Calculated properties

When the neutral point defect v_W in hexagonal MoS2Te2W (P-6m2) (24-atom supercell, -1.6% in-plane biaxial strain, (0001)-oriented in the ordered crystal's frame, pure-element reservoirs) is calculated with r2SCAN+rVV10, the ΔE_f is 2.2 eV.
When cubic IrSn2 (Fm-3m) is calculated with LDA, the electronic density of states near the Fermi level (within about 0.2 eV) is 0.442 states/eV per atom and the ⟨v_F⟩ is 7.497 10⁵ m/s.
When the point defect Se_S (3-fold site) in Mo6S8Sn Chevrel phase (12.5% Se-doped) is calculated with PBEsol, the unit-cell parameter a is 9.057 Å, the c is 11.48 Å, the mean distance between the dopant and its 3 nearest neighbours is 2.496 Å and the relative variation of the volume per atom is 1.292 %.
We ran HSE06@PBE on a (11-20) slab of rhombohedral ordered Ga0.5Al0.5N (R3m) (t_film = 9.4 Å) and found that its E_vac − E_VBM is 6.6 eV.